Calculated properties

* AlScPAs [P3m1]: r2SCAN formation energy -0.85 eV per atom
* TlCdCsF4 [I4mm]: HSE06 formation energy -2.30 eV per atom
* PtFrF6 [R-3m]: r2SCAN-L formation energy -1.81 eV per atom
* HfSTe [C2/m]: LDA formation energy -1.29 eV per atom